Crystal & Space group & Case & Functional & Vacuum work function [eV] \\
\hline
hexagonal TaHfB4(11-20) surface & P6/mmm, hexagonal & 9.3 Å film & HSE12s+SOC & 4.9 \\
orthorhombic In5Sr(100) surface & Cmmm, orthorhombic & 7.0 Å film & HISS & 3.6 \\
tetragonal AlIr2ZrCa(100) surface & I-4m2, tetragonal & 6.3 Å film & r²SCAN & 3.7 \\
FeB-type LaSi(001) surface & Pnma, orthorhombic & 12.0 Å film & r²SCAN & 3.1 \\